[r²SCAN] Sc2ZrTc (Cmcm): density = 5.48 g cm⁻³, energy relative to the most stable decomposition products = 32 meV/atom, E_coh per atom = 5.17 eV atom⁻¹, electronic DOS g(EF) = 0.70 per eV per atom